Simulation summary

r2SCAN+rVV10 run on AlN(0001) with 3 F per 4 outermost Al atoms, after adsorbing 8.0 HF per nm², 1.00 nm² cell (remark: a rebuilt layer, which a real surface needn't reach; the polar slab has an unscreened field) finished: bond distance before modification, averaged over the intact back bonds to the F and N neighbors of surface Al that goes on to bind 1 added F = 1.877 Å